Crystal; Case; Method; Remark; Result
cyclo[CCHCHCHCH] adsorbed on Al/Sc-terminated Al3Sc(111) precovered with 13.8 Al per nm²; 1.16 nm² cell; rev-vdW-DF2; -; "adsorbate net charge from Bader charge analysis -1.51 e; adsorption-induced work function change -0.25 eV; largest harmonic frequency of the adsorbed species 3125 cm^-1"
clean Co(0001) surface; "reaction Hf(NMe2)4 → C8H23HfN4* + H* (by C-H scission; Hf(NMe2)4 = tetrakis(dimethylamido)hafnium) at a full inhibitor layer of butanethiol (bound by BuSH → C4H9S* + ½ H2; 6.1 per nm²), 1.47 nm² periodic slab model"; rev-vdW-DF2//r2SCAN+rVV10; "not checked against measurements; a surface atom is drawn up, over an unknown barrier; from a constrained structure, not a true saddle"; "apparent activation energy relative to the separated reactants 5.00 eV; activation energy from the adsorbed state 5.42 eV"
β-Si3N4(0001) with 6.0 NH2/nm² and 6.0 NH/nm²; "band of the C-H stretch of CH3 bonded to N (the 2nd highest in wavenumber of 3 such; one mode per cell) at the reacting site after the step N-H* + HfCp(NMe2)3 → N-Hf(C5H5)(NMe2)2* + HNMe2, slab model with a cell area of 1.5 nm²"; GGA-PBEsol; the product may have lower forms; mean bond length ⟨r⟩ of the stretching bonds 1.103 Å
reaction Rh(CH3CH(CH2)CH3)F3* → Rh(CH3CH(CH2)CH3)F2* + F* on Al/Rh-terminated RhAl(110); -; rev-vdW-DF2; -; "d_TS(Rh-F), breaking bond 3.47 Å; abs(ν_imag) at the TS, rigid slab 82 cm^-1; net charge on the adsorbate at the saddle point (Bader partitioning) -2.07 e; ZPE difference between transition state and initial state -0.02 eV"
short-circuited Al(001)/BaTiO3(001)/Al(001) capacitor with a tetragonal P4mm film; 16 cation planes thick, ending in TiO2 below and BaO above, fcc Al strained to fit the film, abrupt single-domain model, polarized toward the top interface, polarity named as it started, planes counted from the interface that the polarization points away from; r2SCAN+rVV10; "not checked against measurements; the film lost most of its polarization as it relaxed; an electrode reconstructed"; "Fermi-level density of states of cation layer 13 0.67 per eV per cation; Fermi-level density of states of cation layer 14 0.0079 per eV per cation; Fermi-level density of states of cation layer 15 0.63 per eV per cation; Fermi-level density of states of cation layer 16 0.018 per eV per cation"
CH3COCHCOCH3 adsorbate layer on the molybdenum (111) surface; 1.2 nm² cell, acac: acetylacetonate; r2SCAN+rVV10//rev-vdW-DF2; "not checked against measurements; a forced packing, past saturation"; adlayer formation energy per adsorbate at 5.0 nm⁻², from CH4(g), H2O(g) and H2(g) 4.80 eV
α-quartz SiO2(0001) surface with a geminal silanol density of 9.7 nm⁻²; ordered monolayer of the silanetriol C12H12O3Si (O-H* + R-Si(OH)3 → O-Si(OH)2R* + H2O, R = biphenyl-4-yl), packing density 3.25 molecules/nm², 2 per supercell; BEEF-vdW on rev-vdW-DF2 geometries; "this kind of calculation missed its lab check; such changes were mostly too negative; the silanes aren't cross-linked"; vacuum level shift ΔE_vac on coating, excluding band bending -1.02 eV
Si-Ge oxidation reaction of Si(OH)3-GeH3 (a molecular model of SiGe) with aqueous peroxyacetic acid; 3 extra explicit H2O, [etchant] = 1 M, multistep oxidation pathway; ωB97M-V/SMD//B3LYP-D4; "this method missed its lab check; ωB97M-V's barriers for Ge and SiGe are far above those from measured etch rates"; "gas-phase electronic term ΔE‡_gas of the Gibbs energy of activation at 25 °C 37.3 kJ/mol; implicit-solvent correction to the activation free energy at 25 °C -26.2 kJ/mol; ZPE part of the Gibbs barrier (25 °C) 10.5 kJ/mol; thermal correction to ΔH‡ at 25 °C (ZPE not included) -4.1 kJ/mol; −TΔ‡S (25 °C) 63.7 kJ/mol"